VCr2AlB4 (Pmmm), manganese substituting for chromium, site fraction 1/8 by DFT (PBEsol) → DOS within ~0.4 eV of E_F 0.380 states/eV per atom
ScZrRuIn (P4mm), (110) slab, t_film = 11.4 Å by r2SCAN meta-GGA → surface energy σ 1.59 J m⁻²